Computed values

Crystal  Case  Theory  Shortest adsorbate–surface Cl–W distance [Å]
ClF3 on W(110) with one threefold-hollow O per two surface W atoms in a (2×1) arrangement  coverage 0.88 per nm², reacted: split into Cl (on W) and 3 × F (on W), 3 Cl-F bonds opened  rev-vdW-DF2  2.48